Computed values

adsorbate-free 4H-SiC(11-20) surface, surface C atom (bonded to H and 3 Si; level with the adsorbate-free surface's top heavy atom) beside reacted H2S (split into SH (on Si) and H (on C)), at a coverage of 0.93/nm² / HSE06 ΔSCF on r2SCAN+rVV10 geometries (remark: its lab check passed, but had no case like this; other products may be lower) / C 1s BE (vs. E_vac of the adsorbate-free surface, one-point calibration to experiment) 288.62 eV / C 1s CLS relative to the substrate component 0.73 eV
gallium(III) arsenide (GaAs), V_{As}–Si_{As} pair, total magnetic moment 0 μB for q = 0 and 1 μB for q = -1 / DFT-r2SCAN (remark: one charge is never the lowest (negative U); this method missed its lab check) / trap level Et − Ev (0/-) 0.83 eV / trap depth Ec − Et (0/-) 0.12 eV
amorphous 5:1:6 indium-gallium-zinc oxide, Zn atom (bonded to 5 O at 1.95 to 2.29 Å), defect-free, melt-quenched sample 7 / HSE06 on r2SCAN geometries (remark: such values missed their lab check; a learned potential made the glass) / zinc-67 quadrupolar coupling C_Q -27.5 MHz
silicon (100)-(2×1) surface with one NH2 group and one hydrogen atom per dimer and the groups lined up on one side of the row, band of the rock of NH2 bonded to Si (2 modes per cell) at the reacting site after the step N-H* + SiMe3(NMe2) → N-SiMe3* + HNMe2, computational cell 1.2 nm² in area / r2SCAN+rVV10 (remark: the product may have lower forms) / harmonic wave number of the lowest-energy mode in the band 867 cm^-1 / position of the band's highest-lying mode in the harmonic approximation 874 cm^-1
Ir(111) (clean), band of the symmetric C-H stretch of CH3 bonded to Si (3 modes per cell) at the reacting site after the step SiHMe3 → SiMe3* + H*, computational cell 1.0 nm² in area / DFT-PBEsol (remark: not checked against measurements; the product may have lower forms) / infrared intensity per cell for polarization perpendicular to the surface 0.1 km/mol
T-phase (P42/nmc) HfO2 (101) film with 6 layers of metal ions and vacuum on both sides, indexed on a 3.6 × 3.6 × 5.2 Å cell, with 2 H2O taken up on each face, doped with 2 N for O and 1 O vacancy per 45 Å² cell, dopants in the second cation layer at the face with the lower vacuum level before doping / r2SCAN on r2SCAN+rVV10 geometries (remark: the same calculation in r2SCAN+rVV10 missed its lab check; includes the doped film's leaving its phase) / energy change on dopant segregation from the middle of the slab (negative if energetically preferred) 0.042 eV per N
aqueous oxidation of the Si-Si bond of SiF-Si across the dimer of a nine-atom cage cut from Si(100) and capped with H (a cluster model of silicon) by HO2⁻, with 3 extra water molecules treated explicitly, 1 mol L⁻¹ etchant, oxidation via a multistep mechanism / ωB97M-V/SMD//B3LYP-D4 (remark: this method missed its lab check; no saddle was found, so a constrained structure stands in for it) / electronic energy of the first transition state (Si-O bond formation) relative to the separated reactants -27.2 kJ mol⁻¹
rutile germanium oxide (space group P4_2/mnm, No. 136), point defect Mn_{Ge}, total magnetic moment 3 μB for q = 0 and 4 μB for q = -1 / DD-r2SCAN / trap level Et − Ev (0/-) 2.79 eV / trap depth Ec − Et (0/-) 2.21 eV
Pt impurity at the bcc-Mo Σ19(116)[1-10] STGB, 1 solute atom per 0.61 nm² / DFT-PBEsol (remark: only its sign in r2SCAN was checked against measurements) / Rice-Wang change in work of separation per solute atom, solute at its most stable site on either fracture surface (negative if embrittling) -0.36 eV
gold (Au) (space group Fm-3m, No. 225), Cl–vacancy complex, vacancy creation plus Cl insertion beside 12 Au, HCl dissociating to supply Cl and give off H2 / DFT-r2SCAN (remark: not checked against measurements) / dissolution energy neglecting zero-point vibrations 1.94 eV / ZPE-corrected solution energy 1.92 eV
amorphous In-Ga-O with In:Ga = 2:1, O atom (bonded to 2 In and 2 Ga; 2.58 Å from the defect) at an O vacancy (charge +2; the missing O was bonded to 2 In and 1 Ga; nearest metals Ga at 2.6 Å, In at 2.6 Å, In at 2.8 Å, In at 3.2 Å and In at 3.4 Å) / DFT-r2SCAN (remark: not checked against measurements; a learned potential made the glass; includes a lasting rearrangement of the glass; without the cell's charged background, about 0.2 eV higher per unit of positive charge; with the core hole its sign may differ) / O 1s BE shift (initial state only) vs. mean O BE of the defect-free film 0.79 eV / initial-state chemical shift of the O 1s XPS binding energy from the same atom's defect-free value 0.27 eV
hydroxylated α-Al2O3 (0001) facet with bridge-bonded OH at a surface concentration of 15.3/nm², C atom (in C4H10O2Sb; bonded to 2 H, O and C; one of 2 alike) of the adsorbed product of the step O-H* + Sb(OEt)3 → O-Sb(OEt)2* + EtOH, at a coverage of 0.73/nm² / r2SCAN+rVV10 (remark: the product may have lower forms) / length of the C–H bond 1.10 Å / length of the C–O bond 1.43 Å / d(C–C) 1.52 Å / z − z(top heavy atom of the adsorbate-free surface) 3.1 Å